First-principles data

1. BaCoIrCu in Cm, #8: PBEsol+DMFT largest lasting moment of a d shell in the paramagnet 0.965 μB, largest instantaneous moment of a d shell 1.638 μB, mass enhancement of the quasiparticles 2.310
2. delafossite PdCoO2, +2.4% shear strain between [11-20] and [0001]: revTPSS density of states within about 0.2 eV of the Fermi level 0.157 states/eV per atom, mean Fermi velocity 5.372 10⁵ m/s
3. BaAgCuSi in R3m, #160: GGA-PBEsol resistivity times mean free path, ρλ (mean over directions) 16.42 10⁻¹⁶ Ω m², resistivity times mean free path, ρλ (in the basal plane) 13.29 10⁻¹⁶ Ω m², resistivity times mean free path, ρλ (along c) 30.98 10⁻¹⁶ Ω m², Poisson's ratio (Hill average) 0.308, longitudinal speed of sound in a polycrystal 3.826 km/s, transverse speed of sound in a polycrystal 2.014 km/s
4. TiW2C2 in Immm: GGA-PBEsol density of states within about 0.2 eV of the Fermi level 0.411 states/eV per atom, shear modulus (Hill average) 157.1 GPa, Young's modulus (Hill average) 394.9 GPa, Drude plasma energy (mean over directions) 4.830 eV, resistivity times mean free path, ρλ (mean over directions) 11.18 10⁻¹⁶ Ω m², Poisson's ratio (Hill average) 0.257
5. Sn5Si2C in P3m1, #156, at 4 GPa: r²SCAN (remark: without LO-TO splitting) highest zone-center phonon frequency 715 cm⁻¹
6. FeCuN in P4/nmm: BEEF-vdW density of states within about 0.2 eV of the Fermi level 0.799 states/eV per atom, spin polarisation near the Fermi level -46.09 %, largest spin moment on one atom 1.998 μB
7. Au2GeTe3 in Imm2, #44: HSE volume 30.5 Å³ per atom
8. CaYB2O6 in R-3, #148: BLYP formation energy -2.95 eV per atom
9. CsKGaCl5 in Imm2, #44: r²SCAN mean electron effective mass 0.66 electron masses
10. EuAgSeF in P4/nmm, #129: HSE net magnetic moment 1.75 μB per atom
11. Ag2IrCuAl2 in F222, #22, on the lattice of Ru2IrCuAl2: r²SCAN+SOC density of states within about 0.2 eV of the Fermi level 0.298 states/eV per atom
12. Mg2Bi2S4IBr in Cm, #8: r²SCAN density 5.307 g/cm³, mean distance to the nearest neighbour 2.618 Å, lattice constant a 12.98 Å, lattice constant b 3.979 Å, lattice constant c 9.722 Å, β of the conventional cell 92.48 °